Calculated properties

ZnCd2C3N6 in C2/m | HSE06 (remark: doubtful: it includes the strain energy of another functional's geometry) | ΔH_mix relative to CdCN₂ (R3̄m) and ZnCN₂ (R3̄m): 8.169 meV atom⁻¹